With SevenNet-l3i5+D3(BJ) (machine-learned potential), we obtain for ZrNb2Si3O12 [P1] (remark: without LO-TO splitting) a top optical phonon of 1030 cm-1.